DFT-HSE06 predicts that a Rh_Hf center in monoclinic HfO2 (charge +1, spin 1, about C1 symmetry, nucleus: O with 1 Rh at 1.90 Å and 2 Hf at 2.12 Å, 1.9 Å from the atom with the most spin) has a PAW-sphere p spin population of the atom of 0.079 electrons.
DFT-HSE06 predicts that the Be_Al–Be_Al pair in wurtzite AlN (charge -1, spin 1/2, about Cs symmetry, nucleus: N with 1 Be at 1.71 Å and 3 Al at 1.88 Å, 3.22 Å from the atom with the most spin) has a PAW-sphere p spin population of the atom of 0.013 electrons.
DFT-HSE06 predicts that the C_B–Mg_B pair in h-BN (at the measured lattice, charge +1, spin 1/2, about C1 symmetry, nucleus: N with 2 B at 1.40 to 1.41 Å and 1 Mg at 1.94 Å, 2.66 Å from the atom with the most spin) has a PAW-sphere p spin population of the atom of 0.189 electrons.
DFT-HSE06 predicts that a Hg_Sn center in cassiterite (SnO2) (charge +1, spin 1/2, about C2h symmetry, nucleus: O with 2 Sn at 2.03 to 2.04 Å and 1 Hg at 2.21 Å, with the most spin, mean of 2 alike) has a PAW-sphere p spin population of the atom of 0.264 electrons.
DFT-HSE06 predicts that Li on Ga's site next to N on O's site in beta-Ga2O3 (C2/m) (charge +1, spin 1, on the Ga site with 4 O at a mean 1.84 Å and the O site with 3 Ga at a mean 1.91 Å, about C1 symmetry, nucleus: O with 1 N at 1.27 Å, 1 Li at 1.92 Å and 1 Ga at 1.99 Å, 1.27 Å from the atom with the most spin) has a PAW-sphere p spin population of the atom of 0.302 electrons.
DFT-HSE06 predicts that the F_O–Ge_Zr pair in baddeleyite (ZrO2) (charge 0, spin 1/2, on the O site with 3 Zr at a mean 2.09 Å, about C1 symmetry, nucleus: O with 3 Zr at 2.11 to 2.19 Å, 2.43 Å from the atom with the most spin) (remark: this charge is never the stable one) has a PAW-sphere p spin population of the atom of 0.037 electrons.
DFT-HSE06 predicts that the Ag_Zn–Vac_O pair in wurtzite ZnO (P6_3mc) (charge 0, spin 1/2, about Cs symmetry, nucleus: O with 4 Zn at 1.94 to 1.99 Å, 3.5 Å from the atom with the most spin, mean of 2 alike) (remark: this charge is never the stable one) has a PAW-sphere p spin population of the atom of 0.022 electrons.
DFT-HSE06 predicts that the Ga_Al–Cu_i pair in alpha-Al2O3 (R-3c) (charge +2, spin 1/2, about C1 symmetry, nucleus: O with 4 Al at 1.89 to 2.07 Å and 1 Cu at 2.04 Å, 2.04 Å from the atom with the most spin) has a PAW-sphere p spin population of the atom of 0.013 electrons.
DFT-HSE06 gives the N_O–Y_Ti pair in anatase (TiO2) (charge -1, spin 1/2, about C2v symmetry, nucleus: N with 2 Ti at 1.97 Å and 1 Y at 2.34 Å, part of the defect and with the most spin) (remark: this charge is never the stable one) a PAW-sphere p spin population of the atom of 0.537 electrons.
DFT-HSE06 predicts that the Mn_Ga–O_N pair in hexagonal GaN (charge 0, spin 5/2, about Cs symmetry, nucleus: O with 3 Ga at 1.97 to 1.98 Å and 1 Mn at 2.16 Å, part of the defect, 2.16 Å from the atom with the most spin) has a PAW-sphere p spin population of the atom of 0.027 electrons.
DFT-HSE06 predicts that a Ti_Hf center in hafnon (HfSiO4) (charge +1, spin 1/2, about C1 symmetry, nucleus: O with 1 Si at 1.65 Å and 2 Hf at 2.17 to 2.26 Å, 2.41 Å from the atom with the most spin) has a PAW-sphere p spin population of the atom of 0.191 electrons.
DFT-HSE06 predicts that B on Mg's site next to N on O's site in MgO (Fm-3m) (charge -1, spin 1/2, about Cs symmetry, nucleus: O with 6 Mg at 2.02 to 2.12 Å, 4.02 Å from the atom with the most spin) (remark: this charge is never the stable one) has a PAW-sphere p spin population of the atom of 0.002 electrons.
DFT-HSE06 gives a Mn_Hf center in HfZrO4 (Pc) (polar orthorhombic phase, Hf and Zr in alternate (001) planes, charge -2, spin 5/2, about C1 symmetry, nucleus: O with 1 Hf at 2.08 Å, 2 Zr at 2.11 to 2.20 Å and 1 Mn at 2.34 Å, 2.34 Å from the atom with the most spin) a PAW-sphere p spin population of the atom of 0.018 electrons.
DFT-HSE06 predicts that the F_O–F_O pair in cubic Y2O3 (charge +1, spin 1/2, about C1 symmetry, nucleus: O with 4 Y at 2.22 to 2.33 Å, 4.23 Å from the atom with the most spin) (remark: this charge is never the stable one) has a PAW-sphere p spin population of the atom of 0.008 electrons.
DFT-HSE06 predicts that a Hg_Ge center in rutile GeO2 (charge +1, spin 1/2, about D2h symmetry, nucleus: O with 3 Ge at 1.86 to 1.89 Å, 4.38 Å from the atom with the most spin, mean of 2 alike) has a PAW-sphere p spin population of the atom of 0.035 electrons.
DFT-HSE06 predicts that the Al_Si–H_i pair in tetragonal ZrSiO4 (I4_1/amd) (charge +1, spin 1/2, about C1 symmetry, nucleus: O with 1 Si at 1.64 Å and 2 Zr at 2.19 to 2.32 Å, 2.79 Å from the atom with the most spin) has a PAW-sphere p spin population of the atom of 0.020 electrons.
DFT-HSE06 gives C on O's site next to Sn on In's site in bixbyite In2O3 (Ia-3) (charge 0, spin 1/2, on the In site with 6 O at a mean 2.18 Å, about C1 symmetry, nucleus: O with 1 Sn at 2.16 Å and 3 In at 2.16 to 2.29 Å, 2.88 Å from the atom with the most spin) a PAW-sphere p spin population of the atom of 0.043 electrons.
DFT-HSE06 predicts that the B_Si–P_Si pair in orthorhombic Si2N2O (Cmc2_1) (charge -1, spin 1/2, about C1 symmetry, nucleus: N with 1 P at 1.73 Å and 2 Si at 1.73 to 1.74 Å, 1.73 Å from the atom with the most spin) (remark: this charge is never the stable one) has a PAW-sphere p spin population of the atom of 0.032 electrons.
DFT-HSE06 predicts that the N_P–S_P pair in 3C-GaP (charge 0, spin 1/2, about Cs symmetry, nucleus: N with 4 Ga at 2.03 to 2.05 Å, part of the defect, 2.05 Å from the atom with the most spin) (remark: this charge is never the stable one) has a PAW-sphere p spin population of the atom of 0.022 electrons.